DFT results

When Sr-substituted polar orthorhombic ZrO₂ with Sr on 3.12% of cation sites and 1.56% of the O sites vacant to compensate it (in-plane cell vectors of the polar phase's (001) plane scaled by -2% biaxial strain, own orientation of lowest energy, one special quasi-random Zr₃₁SrO₆₃ cell) is calculated with r²SCAN (remark: not checked against measurements), the shortest pseudocubic lattice parameter is 4.976 Å, the intermediate axis length of the pseudocubic unit cell is 5.191 Å and the long-axis lattice parameter of the pseudocubic cell is 5.317 Å.
When antipolar o-ZrO₂ (Pbca) with Sn substituted at 37.5% of the cation sites (fully relaxed Zr₂₀Sn₁₂O₆₄ supercell, one special quasi-random structure) is calculated with r²SCAN+rVV10 (remark: not checked against measurements), the shortest pseudocubic lattice parameter is 5.018 Å, the intermediate axis length of the pseudocubic unit cell is 5.074 Å and the long-axis lattice parameter of the pseudocubic cell is 5.229 Å.
We ran HSE on HfO₂ in the tetragonal P42/nmc structure with Ca replacing 9.38% of the cations, charge-balanced by vacancies on 4.69% of the O sites (fully relaxed Hf₂₉Ca₃O₆₁ supercell, one special quasi-random structure) (remark: not checked against measurements; the tetragonal cell is distorted, and is tetragonal only on average; nearer to cubic than to tetragonal) and found that its shortest pseudocubic lattice parameter is 5.114 Å, its intermediate axis length of the pseudocubic unit cell is 5.118 Å and its long-axis lattice parameter of the pseudocubic cell is 5.122 Å.
We ran GGA-PBEsol on antipolar orthorhombic (Pbca) HfO2 with Mg on 3.12% of the cation sites and compensating vacancies on 1.56% of the O sites (clamped to the polar phase's (001) plane at -3% biaxial strain, in its own lowest orientation, one quasi-random Hf31MgO63 cell) (remark: not checked against measurements) and found that its shortest pseudocubic lattice parameter is 4.865 Å, its intermediate axis length of the pseudocubic unit cell is 5.064 Å and its long-axis lattice parameter of the pseudocubic cell is 5.260 Å.
We ran GGA-PBEsol on tetragonal (P42/nmc) ZrO2 with Mg on 3.12% of the cation sites and compensating vacancies on 1.56% of the O sites (clamped to the polar phase's (111) plane at +3% biaxial strain, in its own lowest orientation, one quasi-random Zr31MgO63 cell) (remark: not checked against measurements; the tetragonal cell is distorted, and is tetragonal only on average) and found that its shortest pseudocubic lattice parameter is 5.110 Å, its intermediate axis length of the pseudocubic unit cell is 5.132 Å and its long-axis lattice parameter of the pseudocubic cell is 5.234 Å.
When monoclinic (P21/c) HfO2 with Bi on 12.5% of the cation sites and compensating vacancies on 3.12% of the O sites (stress-free, one quasi-random Hf28Bi4O62 cell) is calculated with r²SCAN (remark: not checked against measurements), the shortest pseudocubic lattice parameter is 5.177 Å, the intermediate axis length of the pseudocubic unit cell is 5.208 Å and the long-axis lattice parameter of the pseudocubic cell is 5.406 Å.
When o-HfO₂ (Pca2₁, polar) (in-plane cell vectors of the polar phase's (111) plane scaled by +3% biaxial strain, own orientation of lowest energy) is calculated with r²SCAN+rVV10 (remark: not checked against measurements), the shortest pseudocubic lattice parameter is 5.083 Å, the intermediate axis length of the pseudocubic unit cell is 5.091 Å and the long-axis lattice parameter of the pseudocubic cell is 5.307 Å.
We ran LDA on Ca-substituted polar orthorhombic HfO₂ with Ca on 3.12% of cation sites and 1.56% of the O sites vacant to compensate it (in-plane cell vectors of the polar phase's (111) plane scaled by 0% biaxial strain, own orientation of lowest energy, one special quasi-random Hf₃₁CaO₆₃ cell) (remark: not checked against measurements) and found that its shortest pseudocubic lattice parameter is 4.984 Å, its intermediate axis length of the pseudocubic unit cell is 5.016 Å and its long-axis lattice parameter of the pseudocubic cell is 5.185 Å.